Simulation summary

trigonal ordered Sn0.5Si1.5GeC in #156, Ga_Sn, 1 in 4 by r²SCAN+SOC => electronic DOS in a window of about ±0.4 eV centered on the Fermi energy 0.094 states/eV per atom
YSc7N8 in C2/m, O substituting for N (site 3 of 4), 12.5% O by GGA-PBEsol => electronic DOS in a window of about ±0.4 eV centered on the Fermi energy 0.107 states/eV per atom
BAlIn2Sb2As2 in Amm2 by GGA-PBEsol => electronic DOS in a window of about ±0.4 eV centered on the Fermi energy 0.127 states/eV per atom, mixing enthalpy with respect to Amm2 BAl3Sb2As2 and Amm2 BIn3Sb2As2 -3.410 meV per atom
triclinic ordered Hf0.5Ti0.5WO4 in #1 by GGA-PBE => electronic DOS in a window of about ±0.4 eV centered on the Fermi energy 0.423 states/eV per atom
β-tin Si in I41/amd, neutral Si vacancy, 32-atom cell by GGA-PBE (remark: doubtful: the k-mesh, or the interpolation on it, may be too coarse) => electronic DOS in a window of about ±0.4 eV centered on the Fermi energy 0.366 states/eV per atom
HgGeSb2 in R3m by revTPSS => electronic DOS in a window of about ±0.4 eV centered on the Fermi energy 0.343 states/eV per atom
hexagonal MoS2Se2Ta in #187, As_Se, 1 in 8 by r²SCAN (remark: doubtful) => electronic DOS in a window of about ±0.4 eV centered on the Fermi energy 0.496 states/eV per atom
tetragonal ordered Ta0.5Nb0.5C in #123 by GGA-PBE => electronic DOS in a window of about ±0.4 eV centered on the Fermi energy 0.335 states/eV per atom
Si3GeSn2 in P3m1, neutral Si vacancy (next to 3 Ge and 1 Si), 24-atom cell by PBE+D3 => electronic DOS in a window of about ±0.4 eV centered on the Fermi energy 0.207 states/eV per atom
orthorhombic BiCa2InSr2 in #25 by PBE+SOC => electronic DOS in a window of about ±0.4 eV centered on the Fermi energy 0.648 states/eV per atom
ThRu2 in I41/amd, under +1% of biaxial strain in the (001) plane by r²SCAN (remark: doubtful: the average over energy may be far from the value at the Fermi level itself, and can even change the other way) => electronic DOS in a window of about ±0.4 eV centered on the Fermi energy 1.023 states/eV per atom
rhombohedral CoNi3Si4 in #146, Zn_Co, 1 in 4 by GGA-PBEsol => electronic DOS in a window of about ±0.4 eV centered on the Fermi energy 0.379 states/eV per atom
rhombohedral ordered Sn0.375Ge0.625 in #160, neutral Va_Ge (site 4 of 5), 32-atom cell by GGA-PBE => electronic DOS in a window of about ±0.4 eV centered on the Fermi energy 0.231 states/eV per atom
CrB-type calcium monosilicide by MS2 => electronic DOS in a window of about ±0.4 eV centered on the Fermi energy 0.346 states/eV per atom
cubic diiridium phosphide in #225, Se_P, 1 in 8 by GGA-PBEsol => electronic DOS in a window of about ±0.4 eV centered on the Fermi energy 0.338 states/eV per atom
rhombohedral CGe3Si4 in #160 by r²SCAN => electronic DOS in a window of about ±0.4 eV centered on the Fermi energy 0.081 states/eV per atom
trigonal C3MoNbW in #156, N_C (next to 3 Mo and 3 Nb), 1 in 12 by rev-vdW-DF2 => electronic DOS in a window of about ±0.4 eV centered on the Fermi energy 0.325 states/eV per atom
orthorhombic AlCuRu2 in #31, Ge_Al, 25% Ge by GGA-PBE => electronic DOS in a window of about ±0.4 eV centered on the Fermi energy 1.014 states/eV per atom
trigonal AgAu3In in #156 by GGA-PBEsol (remark: doubtful) => electronic DOS in a window of about ±0.4 eV centered on the Fermi energy 0.309 states/eV per atom
CSi5 in P-6m2, Sb substituting for Si (site 5 of 5), 1 in 30 by GGA-PBEsol => electronic DOS in a window of about ±0.4 eV centered on the Fermi energy 0.184 states/eV per atom
LaPt2Si2 in I4/mmm, neutral La interstitial, 25-atom cell by r²SCAN => electronic DOS in a window of about ±0.4 eV centered on the Fermi energy 0.326 states/eV per atom
orthorhombic B4Fe7Ni in #38 by GGA-PBE => electronic DOS in a window of about ±0.4 eV centered on the Fermi energy 0.750 states/eV per atom, spin polarization P close to the Fermi level -18.78 %, highest spin moment of any atom 2.058 μB, mixing enthalpy with respect to I4/mcm Ni2B and I4/mcm Fe2B 14.58 meV per atom
triclinic AlN3Ti2 in #2, neutral Va_N (site 3 of 4), 36-atom cell by GGA-PBE => electronic DOS in a window of about ±0.4 eV centered on the Fermi energy 0.284 states/eV per atom
cubic Co2FeO4 in #227 by GGA-PBEsol => electronic DOS in a window of about ±0.4 eV centered on the Fermi energy 0.538 states/eV per atom, spin polarization P close to the Fermi level -74.10 %, highest spin moment of any atom 3.284 μB
rock-salt ZrN in Fm-3m, neutral B interstitial, 32-atom cell by GGA-PBEsol => electronic DOS in a window of about ±0.4 eV centered on the Fermi energy 0.286 states/eV per atom
trigonal CN2Ti3 in #164 by r²SCAN => electronic DOS in a window of about ±0.4 eV centered on the Fermi energy 0.361 states/eV per atom
Li5Bi in R32 by PBE+D3(BJ) => electronic DOS in a window of about ±0.4 eV centered on the Fermi energy 0.378 states/eV per atom
monoclinic Al9NbTa2 in #12 by GGA-PBE => electronic DOS in a window of about ±0.4 eV centered on the Fermi energy 0.162 states/eV per atom
hexagonal manganese diboride in #191, neutral O_i, 24-atom cell by GGA-PBEsol => electronic DOS in a window of about ±0.4 eV centered on the Fermi energy 0.392 states/eV per atom, spin polarization P close to the Fermi level 2.13 %, total magnetic moment per cell 0.948 μB
monoclinic GeNiPtSi in #6 by optB88-vdW => electronic DOS in a window of about ±0.4 eV centered on the Fermi energy 0.336 states/eV per atom, mixing enthalpy with respect to P21/m Ni2GeSi and P21/m Pt2GeSi 16.07 meV per atom
monoclinic Al6TiW in #12, Ge_Al (next to 8 Al, 1 Ti and 3 W), 1 in 18 by GGA-PBE => electronic DOS in a window of about ±0.4 eV centered on the Fermi energy 0.346 states/eV per atom
orthorhombic Al6TaTi in #65 by rSCAN => electronic DOS in a window of about ±0.4 eV centered on the Fermi energy 0.290 states/eV per atom